CdZnSn2Sb4 [Pc] by r2SCAN+rVV10 => E_form -0.05 eV/atom
hexagonal V9Os3Ir2B22 [P-6m2, hexagonal] by DFT (r2SCAN) => E_form -0.61 eV/atom
PdHfO4 [Pca21] by DFT (r2SCAN) => E_form -2.08 eV/atom
gamma-Be2(BO3)F by DFT (r2SCAN) => E_form -3.01 eV/atom
Sn2GeAs4 [P1] by r2SCAN+rVV10 => E_form 0.00 eV/atom
trigonal BiPaNpO6 [P3m1, trigonal] by hybrid DFT (HSE06) => E_form -3.02 eV/atom
orthorhombic Ni6GaAs5 [Pmmn, orthorhombic] by r2SCAN+rVV10 => E_form -0.33 eV/atom
Nb5N4 [I4/m] by DFT (r2SCAN) => E_form -1.13 eV/atom
monoclinic Cu3MoO3 [P21/m, monoclinic] by DFT (r2SCAN) => E_form -1.15 eV/atom
CrAl2 [I4/mmm] by DFT (r2SCAN) => E_form -0.13 eV/atom
rhombohedral ThScZrP2ON [R3m, rhombohedral] by DFT (r2SCAN) => E_form -2.11 eV/atom
cubic CsAgF6 [Pa-3, cubic] by DFT (r2SCAN) => E_form -1.54 eV/atom